Si2O7B2 (P321, #150) by r2SCAN meta-GGA => volume 15.4 Å³/atom
NaAlGeSe4 (I222) by r2SCAN+rVV10 => volume 26.3 Å³/atom
V2Mo2O11 (P1) by r2SCAN+rVV10 => volume 12.7 Å³/atom
Al2YbGeTe5 (R3m, #160) by r2SCAN+D4 => volume 31.4 Å³/atom
NbGaBa2O6 (Fm-3m, #225) by HSE06 hybrid DFT => volume 13.0 Å³/atom
V4C3Te (P6_3/mmc, #194) by r2SCAN meta-GGA => volume 11.2 Å³/atom
Bi5SbO20N4 (P2, #3) by optB86b-vdW => volume 12.9 Å³/atom
Ti7HfBaO3N7 (I4/mmm, #139) by r2SCAN meta-GGA => volume 11.1 Å³/atom
PbCd15Ge16N32 (P1) by r2SCANh => volume 13.1 Å³/atom
MoHg24Mg7NSe31 (R3m, #160) by r2SCAN+rVV10 => volume 27.8 Å³/atom
GeSi3C4 (P63mc) by r2SCAN+rVV10 => volume 10.7 Å³/atom
SnGeO2F4 (P-1, #2) by r2SCAN+rVV10 => volume 11.8 Å³/atom
HfNi2Zn3 (P6/mmm) by r2SCAN meta-GGA => volume 13.8 Å³/atom
Rb4Si5O12 (P-4, #81) by r2SCAN+rVV10 => volume 15.9 Å³/atom
Bi6LaSbS12 (P2_1/m, #11) by r2SCAN+rVV10 => volume 25.1 Å³/atom
Al5GeSe4 (P31m, #157) by r2SCAN meta-GGA => volume 25.1 Å³/atom